Simulation summary

We ran DFT-r2SCAN on CrGaMgS4 [#74] and found that its magnetic moment per atom is 0.00 μB/atom.
We ran DFT-r2SCAN on Lu4Zn15 [#12] and found that its shear modulus μ is 40 GPa and its Young's modulus (Y) is 104 GPa.
We ran DFT-r2SCAN on BiCs3Pb3Sb2 [#156] and found that its E_f is -0.43 eV atom⁻¹.
When Ir3LaPt2 [#191] is calculated with DFT-r2SCAN, the ρ is 16.94 g/cm^3, the energy relative to competing phases is 36 meV/atom, the atomisation energy per atom is 6.67 eV atom⁻¹ and the DOS at E_F is 0.74 per eV per atom.